Computed values

orthorhombic AgSTl [Pnma, #62] by r²SCAN => magnetization M 0.0 μ_B/atom
SnSiF6 [R-3m] by r2SCAN+rVV10 => magnetization M 0.0 μ_B/atom
monoclinic Bi₂Ca₃Te₆ [P2/m, #10] by r2SCAN+rVV10 => magnetization M 0.0 μ_B/atom
hexagonal KSbSn [P6₃mc, #186] by HSE06 => magnetization M 0.0 μ_B/atom
orthorhombic BiCu₃S₄ [Pmn2₁, #31] by r²SCAN => magnetization M 0.0 μ_B/atom
Lu2Sn4O7 [P21] by r²SCAN => magnetization M 0.0 μ_B/atom
ZnHf4Se8 [F-43m] by r²SCAN => magnetization M 0.0 μ_B/atom
tetragonal caesium telluride [P4₂/mnm, #136] by r²SCAN => magnetization M 0.0 μ_B/atom
Zr5Al3C [P63/mcm] by r²SCAN => magnetization M 0.0 μ_B/atom
hexagonal BHf₃P₃Sc₂ [P6₃/mcm, #193] by PBEsol => magnetization M 0.0 μ_B/atom
monoclinic BC₅Hf₆ [C2/m, #12] by r²SCAN => magnetization M 0.0 μ_B/atom
rhombohedral tin sesquisulfide [R3̄m, #166] by r2SCAN+rVV10 => magnetization M 0.0 μ_B/atom
monoclinic GeLiMg₂P₃ [Cc, #9] by r²SCAN => magnetization M 0.0 μ_B/atom
β-Bi₂Pd by rev-vdW-DF2 => magnetization M 0.0 μ_B/atom
orthorhombic Ga₂O₄V [Imma, #74] by r²SCAN => magnetization M 0.0 μ_B/atom
rhombohedral As₄BrPrSr₂Y₂ [R3̄m, #166] by r2SCAN+rVV10 (remark: 4f moments left out) => magnetization M 0.0 μ_B/atom